First-principles data

uncovered (0001) face of cobalt, surface Co atom (bonded to 9 Co, and to I of the adsorbate; 0.1 Å above the adsorbate-free surface's top heavy atom; one of 2 alike) beside intact adsorbed EtI, θ = 1.19 nm⁻² by PBEsol ΔSCF on r2SCAN+rVV10 geometries (remark: its lab check passed, but had no case like this; at best metastable, as a reacted form is lower; about the mean of a spin-split line) → ΔBE(Co 2p3/2) vs. the substrate peak -0.19 eV
GaN, S_N–P_N center, charge +1, atom: P with 4 Ga at 2.18 to 2.21 Å, part of the defect by HSE06 ΔSCF on r2SCAN geometries (remark: such values missed their lab check, which had only other elements) → P 2p binding energy minus that of phosphorus substituting for gallium in charge state +2 -5.84 eV
intermediate 2 of the aqueous SiF3-NHSiH3 + OH⁻ reaction (silicon nitride cluster model, Si–N cleavage), 2 further explicit waters, etchant at 1 mol/L, associative path; at this point: adduct by ωB97M-V/SMD//B3LYP-D4 → Wiberg bond index of the Si–N bond to the leaving group 0.41, net atomic charge of the silicon centre from intrinsic atomic orbitals 1.99 e, IAO charge q(N) of the leaving atom -0.97 e, Wiberg bond order of the new Si–O bond 0.83
α-Al2O3(0001) (hydroxylated, bridging OH: 15.3 nm⁻²), band of the O-H stretch of hydrogen-bonded OH bonded to two Al and Hf (2 modes per cell) at the reacting site before the step O-H* + O-Hf(OH)3* → (O)2Hf(OH)2* + H2O (earlier: HfCl4 binds at O-H and loses Cl as HCl, then H2O replaces the grafted group's Cl with OH, releasing HCl (three times)), simulation cell of 1.4 nm² by PBEsol (remark: such values missed their lab check in r2SCAN+rVV10) → harmonic freq. (intensity-weighted avg.) 3236 cm^-1
gaseous VCl3(OSiMe3), name: trichloro(trimethylsiloxo)vanadium by PBE0-D3(BJ)//ωB97X-D3(BJ) (remark: not checked against measurements) → vertical IP 8.69 eV, adiabatic ionization potential 8.22 eV, VEA 2.62 eV, adiabatic electron affinity 3.32 eV, first VDE of the corresponding monoanion 3.90 eV
Al (space group Fm-3m, cubic), random substitution of aluminum by tungsten, c = 5.8/100 per lattice site by r2SCAN on PBEsol geometries → approximate Al share of the projected DOS at the Fermi level 57 %, approximate W share of the projected DOS at the Fermi level 43 %
beta-Si3N4 (space group P63/m), Al on Si's site next to a vacancy of N, on the N site with 3 Si neighbours at a mean 1.73 Å, net spin 0 μB at charge 0 and 1 μB at charge -1 by HSE06 + one-dimensional multiphonon theory (remark: other routes probably dominate; such values missed their lab check badly, and real capture can be far faster) → hole capture cross-section σ_p at 300 K via direct multiphonon emission, defect charge q = -1 before capture 1.2e-24 cm², hole capture cross-section σ_p at 450 K via direct multiphonon emission, defect charge q = -1 before capture 7.6e-24 cm², hole capture coefficient C_p at 300 K by direct multiphonon capture, initial charge state -1 1.4e-17 cm³/s
single layer of SnS-type SnSe, in a form that is relaxed from a start with the two planes slid opposite ways, and the metals close together between the chalcogens, on the polar form's lattice by r²SCAN (remark: not checked against measurements) → E_tot w.r.t. the polar form 177.47 meV per 4-atom cell
the aqueous cleavage of the Si-N bond of Si(NH2)2(OH)-NHSiH3 (a cluster model of silicon nitride) by HF, no further explicit waters, etchant at 1 mol/L, associative path by ωB97M-V/SMD//B3LYP-D4 (remark: this method missed its lab check; probably overstates the barrier, as another protonated group would leave first; ωB97M-V's Si-N barriers are far below those from measured etch rates) → Gibbs free energy barrier at 25 °C (largest rise from the reactants or any preceding minimum) 116.7 kJ mol⁻¹, log10 of the pseudo-first-order Eyring rate constant per bond in s⁻¹ at 25 °C and 1 mol/L etchant -7.6, log10 of the bimolecular Eyring rate constant per bond (L mol⁻¹ s⁻¹, 25 °C, dilute limit) 5.3
reaction Sc(CH3NCH2)(N(CH3)2)* → Sc(N(CH3)2)* + CH3NCH2* on Sc/Si-terminated ScSi(010) (axes c < a < b) by rev-vdW-DF2 (remark: this method puts whole depositions too far uphill) → energy of reaction with all species adsorbed separately 1.66 eV
Ge, P_Ge–Bi_Ge center, total magnetization (μB): 1 for q = +1, 0 for q = 0 by HISS (remark: one charge is never the lowest (negative U); it has rearranged away from the named sites) → ΔQ (+1/0) 6.03 amu^½ Å, max. atomic displacement, +1/0 0.76 Å
In-Ga-Zn oxide (amorphous, 5:1:6 metal atomic ratio), O atom (bonded to 1 In, 1 Ga and 2 Zn; 2.90 Å from the defect) at interstitial H (charge -1; as a hydroxyl; nearest metals Zn at 2.4 Å, Zn at 2.4 Å, Zn at 2.4 Å, Ga at 2.6 Å and In at 2.7 Å) by LAK on r2SCAN geometries (remark: such values missed their lab check; a learned potential made the glass; it may ionize in a larger cell; metals trap two of the electrons, and in HSE06 such forms are almost never as stable as charge +1; includes a lasting rearrangement of the glass) → nuclear quadrupole coupling constant C_Q of ¹⁷O 2.49 MHz
cell of 16 SrO formula units in the NaCl structure with 2 Ba substituting for Sr, one quasi-random cell, stress-free, space group Fmmm, pseudocubic axes a ≤ b ≤ c by r2SCAN+rVV10 (remark: this method missed its lab check) → a-axis soft-mode frequency 181 cm^-1, ω_soft (E ∥ b) 181 cm^-1, frequency of the soft mode polarized along c 179 cm^-1, soft-mode dielectric strength normalised to the sum over all polar phonons (E ∥ a) 0.16, relative weight of the soft mode in the phonon part of the permittivity (E ∥ b) 0.16, soft-mode share of the c-axis lattice permittivity 0.44
splitting of an adsorbed O2 molecule into 2 O adatoms on Cl-precovered Ru(0001), Cl coverage 5.9 nm⁻², A = 1.02 nm² by harmonic transition-state theory on r2SCAN+rVV10//rev-vdW-DF2 (remark: the same calculation in rev-vdW-DF2 missed its lab check on clean surfaces' barriers; any barrier to entering the layer is left out) → log10 γ (reaction probability per gas-phase collision with the surface, no blocking by the layer, 300 °C) 0.0
2H-MoSe2 (P63/mmc) with I on 2.08% of the Se sites (6.7×10²⁰ cm⁻³), bulk layered crystal, periodic array of neutral dopants, at the undoped r2SCAN+rVV10 lattice, no spin-orbit coupling by LAK on r2SCAN+rVV10 geometries (remark: not checked against measurements; its carriers are neither clearly free nor bound) → height of the conduction valley at 0.25 of the K-to-H distance above the conduction band minimum in the pristine host 0.172 eV, depth of the K hole valley below the top of the valence band in the undoped host 0.315 eV, variation with doping of the valence-band valley depth at K below the VB maximum -0.015 eV
alpha-cristobalite SiO2 (101) surface carrying 4.9 × 10¹⁴ single silanols/cm², band of the Si-O stretch of O bonded to Hf and Si (mixed with the Hf-O stretch of O bonded to Hf and Si; one mode per cell) at the reacting site before the step O-HfCl3* + H2O2 → O-HfCl2(OOH)* + HCl (earlier: HfCl4 binds at O-H and loses Cl as HCl), simulation cell of 1.6 nm² by r2SCAN+rVV10 (remark: not checked against measurements) → IR intensity per cell with the field normal to the surface 340 km/mol